First-principles data

Cu solute at a symmetric Σ11 (113)/[1-10] tilt boundary in BCC Mo, dopant on Mo site, 3.04 dopant atoms/nm²; r2SCAN; shortest Cu-Mo distance 2.46 Å; Bader charge of the Cu solute -0.64 e; expansion normal to the boundary, relative to the clean one -0.18 Å